Computed values

At the r2SCAN, with independent particles level, alpha-cobalt in P6₃/mmc shows a film's extinction coefficient k at 365 nm of 3.43 and a film's refractive index n at 365 nm of 1.72. At the r2SCAN+rVV10 level, RbAu₄Bi₄ intermetallic in P4₂/nmc shows a volume of 28.0 Å³ per atom. At the DFT-r2SCAN level, Dy₂BC in C2/m shows a volume of 18.9 Å³ per atom. According to r2SCAN+rVV10, with HSE06's ε∞, the gadolinium scandium oxide Gd₃ScO₆ in Cmc2₁ has a highest vibration at Γ, with the longitudinal shift of 688 cm⁻¹. At the the Boltzmann equation for a metal (on r2SCAN's electron-phonon coupling, with PBEsol's spin-orbit correction) level, ZrTiIr intermetallic in Imma shows a mean free path of electrons at 300 K in r2SCAN, with any correction for spin-orbit coupling of 3.6 nm, a phonon-limited resistivity at 300 K of 42.82 μΩ cm, a resistivity at 300 K of a square wire 8 nm wide in r2SCAN, with any correction for spin-orbit coupling of 56.4 μΩ cm, a Drude lifetime of the electrons at 300 K in r2SCAN, with any correction for spin-orbit coupling of 10.5 fs, a ratio of the highest to the lowest resistivity by direction in r2SCAN, with any correction for spin-orbit coupling of 1.12 and a phonon-limited resistivity at 300 K along the best direction in r2SCAN, with any correction for spin-orbit coupling of 41.20 μΩ cm. At the r2SCAN, Reuss's bound at 300 K level, the zirconium titanium nitride ZrTi₅N₄ in C2/m shows a Reuss bulk modulus at 300 K by r2SCAN of 203.5 GPa. At the DFT-HSE06 level, ZnAlAsSe in Pmn2₁ shows a theoretical band gap of 2.55 eV. According to DFT-r2SCAN, inverse Heusler Fe₂CoGa has a shear modulus of 58 GPa and a Young's modulus of 157 GPa. According to DFT-r2SCAN, AgGaTeSe in I2₁2₁2₁ has a lattice thermal conductivity along a at 300 K by the Boltzmann equation in r2SCAN of 0.70 W/(m K), a lattice thermal conductivity along b at 300 K by the Boltzmann equation in r2SCAN of 0.77 W/(m K), a lattice thermal conductivity along c at 300 K by the Boltzmann equation in r2SCAN of 0.67 W/(m K), a free path beyond which half of the heat is carried at 300 K by the Boltzmann equation in r2SCAN of 10.4 nm, a mean lattice thermal conductivity with one isotope of each element at 300 K by the Boltzmann equation in r2SCAN of 0.72 W/(m K) and a share of the heat-carrying phonons' scattering that is by four-phonon collisions at 300 K by the Boltzmann equation in r2SCAN of 29.3 %. According to DFT-r2SCAN, the platinum rhodium germanide Pt₂RhGe in Fmmm has a root-mean-square Fermi velocity of 2.51 10⁵ m/s, a plasma frequency along a of 3.31 eV, a plasma frequency along b of 3.15 eV and a plasma frequency along c of 2.78 eV. At the DFT-r2SCAN level, PbFCl-type samarium oxychloride shows a bulk modulus of 86 GPa. At the DFT-r2SCAN level, baddeleyite-type NbON in P21/c shows a formation energy of -2.00 eV per atom.